Computed values

## a-InGaZnO4 at a low density of 5.53 g/cm³, O atom (neighbours Zn at 1.87 Å (which has 4 O), Zn at 1.99 Å (5 O), In at 2.02 Å (5 O); 3.66 Å from the defect) at an O vacancy holding one H (charge -1; as H on metal; the missing O was bonded to 1 Ga and 2 Zn; nearest metals Zn at 1.8 Å, Zn at 2.5 Å, Ga at 2.7 Å, Zn at 3.4 Å and Ga at 3.8 Å)
LAK on r2SCAN geometries results
remark: such values missed their lab check; a learned potential made the glass; metals trap two of the electrons, and in HSE06 such forms are almost never as stable as charge +1; the sign means little, as η is near 1
¹⁷O quadrupole coupling constant (C_Q): -3.12 MHz
EFG tensor asymmetry: 0.91